At the r²SCAN level, TiPd$_4$Au$_2$ [C2/m] shows an interband ε2 (0.5 eV) of 66, an interband ε2 (0.75 eV) of 48, an interband ε2 (1 eV) of 40, an interband ε2 (1.25 eV) of 35, an interband ε2 (1.5 eV) of 37 and an interband ε2 (2 eV) of 44.